Simulation summary

Crystal	Functional	Remark	ΔE_rxn (species adsorbed separately) [eV]
surface reaction CH3C(CH)N(ads) + O(ads) → CH2C(CH)N(ads) + OH(ads) on Mo(111)	RPBE//rev-vdW-DF2	not checked against measurements	0.75
the reaction RuCl* + H* → Ru* + HCl* on Ru(0001)	optB88-vdW//rev-vdW-DF2	this method puts whole depositions too far uphill	1.85